DFT results

r²SCAN predicts that Nb6InSn in Pm-3 (remark: doubtful: the cell and its end members may not have kept one structure) has an enthalpy of mixing ΔH_mix from the Pm-3n end members Nb3Sn and Nb3In of 1.664 meV atom⁻¹.